Li7SbO6 (R3) was studied in DFT (PBEsol), where its mean electron effective mass equals 0.65 electron masses. YSc$_4$AlN$_6$ (P4mm, No. 99) (+2% biaxial strain in the (001) plane, other dimensions held) was studied in DFT (PBEsol), where its energy relative to the unstrained cell equals 12.23 meV/atom and its mean in-plane stress, positive in tension equals 8.502 GPa. Within PW91, TaMnB$_2$ (Amm2, No. 38) (+1.5% biaxial strain in the (010) plane, other dimensions held) is found to have a net magnetic moment of 0.4 μB per atom. Within vdW-DF-cx, Mg$_4$SSe$_3$ (Pm, No. 6) (-2.4% uniaxial strain along [001]) is found to have a volume of 26 Å³ per atom.